According to optB88-vdW//r2SCAN+rVV10, the reaction IiPr → C9H15N2* + H* (by C-H scission; IiPr = 1,3-diisopropylimidazol-2-ylidene) on bare W(110) (1.13 nm² cell) (remark: not checked against measurements) has an E(adsorbed products) − E(separated reactants) of -3.73 eV.
At the r2SCAN level, an O atom (bonded to 1 In and 2 Ga; 3.31 Å from the defect) at interstitial H (charge +1; as a hydroxyl; nearest metals Ga at 2.5 Å, Ga at 2.6 Å, In at 2.7 Å, Ga at 2.7 Å and In at 2.9 Å) in amorphous In-Ga oxide (In:Ga = 1:2) (remark: such values missed their lab check; a learned potential made the glass; includes a lasting rearrangement of the glass) shows a ¹⁷O quadrupolar coupling constant C_Q of 5.44 MHz and an electric field gradient asymmetry parameter of 0.21.
At the HSE06-D3(BJ)//r2SCAN+rVV10 level, a neutral Sn atom on Si's site in hydrogen-covered Si(001) with a (2×1) reconstruction (in-plane supercell area of 2.36 nm²) (remark: its k-points omit Γ, so the gap may be too wide) shows a theoretical gap of the thin slab with its surface states (with Sn in the sixth atomic layer) of 1.77 eV, a highest occupied level of the slab (with Sn in the sixth atomic layer, relative to vacuum) of -5.23 eV, a lowest unoccupied level of the slab (with Sn in the sixth atomic layer, relative to vacuum) of -3.46 eV, a theoretical gap of the thin slab with its surface states (with Sn in the ninth atomic layer) of 1.77 eV, a highest occupied level of the slab (with Sn in the ninth atomic layer, relative to vacuum) of -5.23 eV and a lowest unoccupied level of the slab (with Sn in the ninth atomic layer, relative to vacuum) of -3.46 eV.
At the PBEsol level, the band of the symmetric C-H stretch of CH3 bonded to Si (one mode per cell) at the reacting site before the step SiH2CH3* → SiH* + CH4(g) (at two bonded surface atoms (Si-SiH2CH3 and Si-H)) on otherwise hydrogen-covered silicon (110) face (in-plane cell area of 1.3 nm²) (remark: not checked against measurements) shows an integrated IR absorption intensity per cell, polarised along the surface normal of 1.7 km/mol.
At the CCSD(T)//ωB97X-D3(BJ) level, the appearance of F⁺ from gaseous AlFI under electron impact (co-products: AlI + 2 e⁻) (remark: not checked against measurements) shows a thermodynamic threshold energy at 0 K of 22.04 eV.
At the ωB97X-D3(BJ) level, gaseous RuOF2⁺ (quartet, cation of: difluorooxoruthenium) (remark: a ground state's spin is unsure) shows a ruthenium–oxygen distance of 1.626 angstrom, a distance between the central Ru atom and a coordinating F atom of 1.773 angstrom, a θ(F–Ru–F) of 131 degrees, a minimum F-Ru-O angle of 114 degrees and a ∠(F–Ru–O)_max of 115 degrees.
According to HISS, interstitial H near the interface of amorphous HfO2 on amorphous In3GaZn2O8 (3.0 Å into the amorphous In3GaZn2O8 from interface 1, bonded to 1 O at charge +1, bonded to 1 Ga + 1 In at charge -1) (remark: one site in one model; the same calculation in HSE06 missed its lab check) has an effective Hubbard correlation energy U of the defect at charge 0 of -3.80 eV.
At the PBE0-D3(BJ)//ωB97X-D3(BJ) level, the gas-phase dissociative ionization e⁻ + AlHMeCl → AlHCl + CH3⁺ + 2 e⁻ (remark: not checked against measurements) shows a thermodynamic threshold energy at 0 K of 13.37 eV.
At the r2SCAN+rVV10 level, the reaction Si-N + H2O → Si-OH + H-N of one molecule with one Si-N bond in amorphous Si44N62H26 (a model of SiN:H at 20 at.% H concentration) (single representative site, initially r(Si–N) = 1.76 Å, 4 N on the attacked Si, 3 Si on the leaving N, angles to the bond 120°/122°, transition state) (remark: the glass is a bond-switching model; the attacked bond doesn't fully break) shows a Bader atomic charge Q of the attacked silicon centre of 3.08 e, a net Bader charge on the departing N of -2.14 e, a net atomic charge of the molecule's O from Bader analysis of -1.35 e and a QTAIM charge of the transferred H atom of 0.54 e.
According to LAK + Boltzmann transport with a constant mean free path, Lu5Tl3 (P63/mcm) (r2SCAN structure) (remark: the same calculation in r2SCAN missed its lab check; the mean Hall coefficient's sign depends on the scattering that is assumed) has an ordinary low-field Hall coefficient RH for B ∥ a at 295 K (negative for electrons) of 3.77 ×10⁻¹⁰ m³/C, a low-field ordinary Hall coefficient RH at 295 K for B ∥ c of -5.58 ×10⁻¹⁰ m³/C and an ordinary Hall effect (OHE) coefficient averaged over orientations at 295 K (weak field, negative for electrons) of 0.657 ×10⁻¹⁰ m³/C.
At the HSE06-D3(BJ)//r2SCAN+rVV10 level, a clean Cr2O3(01-12) slab (surface area of 1.32 nm² per cell) shows a vacuum-referenced valence-band maximum (VBM) of the slab of -6.39 eV and a CBM of the slab vs. vacuum of -2.85 eV.
According to HISS, N on O's site in amorphous InGaZnO4 (cooled at 270 K/ps) (at an O site originally bonded to Zn at 1.89 Å, Zn at 1.95 Å, Zn at 2.10 Å, In at 2.17 Å) (remark: a learned potential made the glass; not checked against measurements, and a related check on crystals missed; a single hole may be bound too weakly; one site in one model) has a charge-state transition level (0/+1) under the CBM of 1.21 eV, a charge-state transition level (-1/0) under the CBM of 1.54 eV, a charge-state transition level (0/+1) referenced to the VBM of 2.13 eV and a charge-state transition level (-1/0) referenced to the VBM of 1.80 eV.
At the HSE06 on r2SCAN geometries level, an In atom (neighbours O at 2.05, 2.06, 2.07, 2.12 and 2.48 Å; nearest metal Ga at 3.09 Å; 2.77 Å from the defect) at interstitial H (charge 0; as H on metal; nearest metals Zn at 1.7 Å, In at 2.1 Å, Zn at 2.6 Å, In at 2.8 Å and In at 3.0 Å) in amorphous multicomponent oxide with In, Ga and Zn cations in a mole ratio of 2:1:1 (remark: a learned potential made the glass; the structure isn't a minimum in HSE06; this form is never the stable one in HSE06) shows an atomic s spin population ρs in the PAW sphere of -0.002 electrons, a p contribution to the atom's net spin in its projector augmented-wave (PAW) sphere of -0.002 electrons and a d component of the site-projected spin magnetisation (PAW sphere) of -0.001 electrons.
At the PBEsol level, the band of the Si-O stretch of O bonded to two Si (mixed with the O-Si stretch of SiH3 bonded to O; one mode per cell) at the reacting site after the step O-H* + SiH3(NiPr2) → O-SiH3* + HNiPr2 on amorphous SiO2 with 4.1 OH per nm² (1.5 nm² cell) (remark: one small patch, and a learned potential made the glass; the product may have lower forms) shows a mean length of the bonds involved in the stretch of 1.619 angstrom.
At the LDA level, polar orthorhombic (Pca21) HfO2 with Fe on 6.25% of the cation sites and compensating vacancies on 1.56% of the O sites (no applied stress, one SQS realization with cell contents Hf30Fe2O63) (remark: not checked against measurements) shows a bulk modulus (Voigt–Reuss–Hill average) of 217 GPa and a Hill-averaged shear modulus of 108 GPa.
According to DD-r2SCAN, a platinum interstitial defect in 4H-silicon carbide (net magnetization 0 μB (q = +2), 1 μB (q = +1)) (remark: such barriers missed their lab check, and real ones can be far lower) has a Marcus barrier height for hole trapping at the defect with charge +1 of 0.01 eV.